r2SCAN gives a substitutional iron impurity at the cobalt site (site 3 of 3) in trigonal Co3Ni5Cu2 [P3m1, #156] (8.33% Fe-doped) a lattice constant a of 2.471 Å, a lattice constant c of 20.42 Å, a mean distance from the doped site to its 12 nearest neighbours of 2.495 Å and a change in volume per atom of 0.212 %.
HSEsol gives L12 Ni3Sn a density of states within about 0.4 eV of the Fermi level of 0.494 states/eV per atom.
PET-MAD-S 1.6 (machine-learned potential) predicts that the (010) surface of monoclinic PbCd2ZnSe4 [Cm, #8] (10.6 Å thick film) has a surface energy of 0.22 J/m2.
r2SCAN predicts that a substitutional oxygen impurity at the nitrogen site (site 2 of 2) in trigonal Ta2N (ditantalum nitride) [P-31m, #162] (1/9 substitution) has a density of states within about 0.4 eV of the Fermi level of 0.404 states/eV per atom.
HSE06 gives the (010) surface of monoclinic TlInF3 [C2/m, #12] (8.7 Å thick film) a calculated band gap of 3.16 eV.
vdW-DF3-opt1 predicts that a substitutional lanthanum impurity at the barium site in hexagonal BaPtZn [P6_3/mmc, #194] (1/8 substitution) (remark: doubtful) has a density of states within about 0.4 eV of the Fermi level of 0.468 states/eV per atom.
HISS predicts that a neutral hydrogen vacancy (site 2 of 2) in orthorhombic KGeH3 (potassium germyl) [Pmn2_1, #31] (periodic cell with 40 atoms) has a calculated gap between filled and empty levels of 2.046 eV, a net spin moment of the cell of 1 μB and a largest spin moment on one atom of 0.072 μB.
HSE06 predicts that the (010) surface of orthorhombic Mn5FeCo6 [Cmmm, #65] (11.9 Å thick film) has a calculated band gap of 0.00 eV.
PBEsol gives the (110) surface of tetragonal La5RuSe4 [I4/m, #87] (13.4 Å thick film) a surface energy of 0.64 J/m2.
r²SCAN+SOC predicts that Ta substituting for Y in MgLa2Y [P4mm] (1 in 8) (remark: doubtful: the cells may differ in a second way, such as a distortion that only some of them made, so their differences needn't come from the stated change) has a density of states within about 0.4 eV of the Fermi level of 1.150 states/eV per atom.
r2SCAN predicts that a substitutional tin impurity at the indium site (site 2 of 3) in monoclinic BiIn3Se6 [P2_1/m, #11] (1/12 substitution) has a substitution energy of 1.00 eV.
HSE06 predicts that a neutral rhodium vacancy in a sheet of RhGaSe3 (periodic cell with 20 atoms) (remark: doubtful: the moment doesn't fit the electron count, so bands are partly filled on this k-mesh) has a calculated widest gap near the Fermi level of 0.746 eV, a calculated gap between filled and empty levels of 0.352 eV, a net spin moment of the cell of 0.514 μB and a largest spin moment on one atom of 0.264 μB.
r2SCAN predicts that tetragonal Hf2MoGa5 [I4/mmm, #139] has a lattice constant a of 5.717 Å and a lattice constant c of 8.109 Å.
PET-OMat-S (machine-learned potential) gives the (100) surface of Mg2LaZn2 [I4/mmm] (8.6 Å film) a surface energy of 0.79 J/m2.
r2SCAN gives Mn2IrNi3Ga2 [P-4m2] a density of states within about 0.4 eV of the Fermi level of 0.367 states/eV per atom, a spin polarisation near the Fermi level of -6.31 % and a largest spin moment on one atom of 3.709 μB.
HSE06 predicts that monoclinic K3HSe2O8 (tripotassium hydrogen diselenate) [C2/m, #12] has a density of 2.938 g/cm³, a mean distance to the nearest neighbour of 1.780 Å, a lattice constant a of 10.64 Å, a lattice constant b of 5.847 Å, a lattice constant c of 8.351 Å and a β of the conventional cell of 118.5 °.
HSEsol predicts that monoclinic Mg2AuGa2 [C2/m, #12] has a density of states within about 0.4 eV of the Fermi level of 0.264 states/eV per atom.
PBEsol predicts that the (110) surface of Sc4O [Cmce] (5.6 Å film) has a mean distance to the nearest neighbour of 2.177 Å, a distance between the film's outermost nuclei of 4.259 Å and a shortest distance between two atoms of 1.996 Å.
PBEsol predicts that Ca substituting for Y (next to 2 Al and 6 Zn) in Y4Zn3Al [Pmmm] (1 in 16) has a density of states within about 0.4 eV of the Fermi level of 0.780 states/eV per atom.
HSE06 gives a neutral nitrogen vacancy (next to 4 In) in monoclinic In5GaN6 [P2, #3] (24-atom supercell, referenced to the pure elements) (remark: doubtful: it includes the strain energy of another functional's geometry) a defect formation energy of 1.78 eV.
PBEsol predicts that a neutral Al-on-Cr antisite (site 2 of 2) in ScCr2AlS6 [R3] (30-atom cell) has a net spin moment of the cell of 15 μB and a largest spin moment on one atom of 2.703 μB.
r²SCAN+SOC predicts that Sr3Ag3Zn7Ga [P-1] (middle pair) has a density of states within about 0.4 eV of the Fermi level of 0.418 states/eV per atom.
HSE06 predicts that the (001) surface of tetragonal CaIn2Ir4Sn4 [I-42m, #121] (9.6 Å thick film) has a work function of 4.69 eV.
r2SCAN predicts that hexagonal HfTaB4 [P6/mmm, #191] has a lattice constant a of 3.114 Å and a lattice constant c of 6.763 Å.